{"compound": "a-SiO2 functionalized with OH at 4.1 groups/nm²", "system": "O atom (in a molecule with no bond to the surface; bonded to C and Si; accepting an H bond from O; one of 2 alike) of intact adsorbed SiPh(OMe)3, coverage 0.69 per nm²", "method": "r²SCAN ΔSCF on r²SCAN+rVV10 geometries", "remark": "its lab check passed, but had no case like this; one small patch, and a learned potential made the glass; the surface is metastable, as it has a lower form", "core-level O 1s binding energy (from the vacuum level of the adsorbate-free surface, calibrated to one measured line) [eV]": 538.22, "core-level O 1s binding-energy shift (relative to the substrate's own line) [eV]": 0.02, "initial-state part of the O 1s shift (relative to the substrate's own line) [eV]": 0.04, "final-state (screening) part of the O 1s shift (relative to the substrate's own line) [eV]": -0.02}